Within r²SCAN+rVV10, platinum monocarbide (P1, no. 1) (remark: the magnetic order is undecided) is found to have a magnetic moment of 0.04 μB per atom.